Calculated properties

[DFT (PBEsol)] V₄NiGa [Cmmm, orthorhombic]: calculated band gap = 0.00 eV
[HSE06+D3] ScSbSe₃ [P2₁/m, monoclinic], two-dimensional (2D) nanosheet, 2L: ionization potential = 5.62 eV
[PBEsol+D3(BJ)] RbGeO₆I [P312, trigonal], neutral Ge interstitial, relative to the pure elements, supercell of 27 atoms (remark: doubtful: it includes the strain energy of another functional's geometry): defect formation energy = 0.28 eV
[HSE12+SOC] Nb₂TiSe₆, P on the Se site (next to 1 Nb and 2 Ti) in a sheet, 1/18 substitution: work function = 5.06 eV
[r2SCAN meta-GGA] MgLaGa2Al [I-4m2]: density of states within about 0.4 eV of the Fermi level = 0.410 states/eV per atom
[rVV10] rock salt PuS: density of states within about 0.4 eV of the Fermi level = 2.900 states/eV per atom, spin polarisation near the Fermi level = 90.35 %, largest spin moment on one atom = 5.021 μB
[DFT (PBEsol)] CsLi₃Ta₂Nb₂S₁₂ [C2/m, monoclinic]: energy of formation = -0.99 eV per atom
[N12] cubic Nb₃Sn, Ti on the Nb site, 1/24 substitution (remark: doubtful: it includes the strain energy of another functional's geometry): substitution energy = -0.08 eV
[rVV10] Sc2NbZn [P4/mmm]: density of states within about 0.2 eV of the Fermi level = 0.960 states/eV per atom, mean Fermi velocity = 2.708 10⁵ m/s
[HSE06 hybrid DFT] Zr₃N₄ [R-3m, rhombohedral], (11-20) facet, 8.5 Å slab: calculated band gap = 1.80 eV [expt.: bulk Zr3N4 (cubic (c-Zr3N4), I-43d): band gap = 1.6 eV]
[PET-OMat-S (machine-learned potential)] NbMoS₂Se₂ [P-6m2, hexagonal], neutral missing Se atom, relative to the pure elements, supercell of 24 atoms (remark: doubtful: it includes the strain energy of another functional's geometry): defect formation energy = 3.00 eV
[DFT (PBEsol)] Sc₅PdGa₄ [P4/mmm, tetragonal]: bulk modulus = 91 GPa
[rev-vdW-DF2] Ba₂CuGe₃ [Fmmm, orthorhombic]: density of states within about 0.4 eV of the Fermi level = 0.378 states/eV per atom
[DFT (PBEsol)] MoPt₂ [Cmcm, orthorhombic], W on the Mo site, 1/12 substitution: density of states within about 0.4 eV of the Fermi level = 0.570 states/eV per atom
[r2SCAN+rVV10] Ni4CuRhAl8 [Cmmm]: density of states within about 0.4 eV of the Fermi level = 0.675 states/eV per atom
[DFT-LDA] Al₂BP₃ [Imm2, orthorhombic], (100) facet, 5.4 Å slab: ionization potential = 5.60 eV
[SOGGA] Ta₂WVS₈ [Pmm2, orthorhombic]: calculated band gap = 0.00 eV
[optB88-vdW] CdSnSeTe [R3m, rhombohedral], neutral missing Te atom, relative to the pure elements, supercell of 28 atoms (remark: doubtful: it includes the strain energy of another functional's geometry): defect formation energy = 1.44 eV
[HSE06 hybrid DFT] PtPdAgB [R3m, rhombohedral], (11-20) facet, 9.2 Å slab: density of states within about 0.2 eV of the Fermi level = 0.227 states/eV per atom
[rVV10] Bi₃Sb₃Se₂Te₇ [Cm, monoclinic], As on the Se site (next to 1 Bi and 2 Sb), 1/6 substitution: substitution energy = 0.84 eV
[r2SCAN+rVV10] Mo₂V₂S₇Se [P3m1, trigonal], neutral missing S atom (site 6 of 7), relative to the pure elements, supercell of 36 atoms (remark: doubtful: it includes the strain energy of another functional's geometry): defect formation energy = 3.32 eV
[HSE06 hybrid DFT] Sn₃Ge₅SeTe₇ [P1, triclinic], Ga on the Ge site (site 5 of 5), 1/10 substitution: calculated widest gap near the Fermi level = 0.395 eV, calculated gap between filled and empty levels = 0.000 eV
[PET-MAD-S 1.6 (machine-learned potential)] AgIn₃P₂Te₂ [P-4m2, tetragonal]: shear modulus (Hill average) = 19.39 GPa, Young's modulus (Hill average) = 51.71 GPa, elastic constant C11 = 83.60 GPa, elastic constant C12 = 26.69 GPa, elastic constant C13 = 42.95 GPa, elastic constant C33 = 72.85 GPa
[r2SCAN meta-GGA] Zr₁₀Ti₂PdIn₃ [Pmm2, orthorhombic], well-separated dopants: density of states within about 0.4 eV of the Fermi level = 1.040 states/eV per atom, interaction energy of the pair (negative for attraction) = -0.084 eV